{"formula": "monoclinic Pt₅RhGe₂", "sg": "No. 8", "xc": "DFT-LDA", "volume [Å3/atom]": 14.5}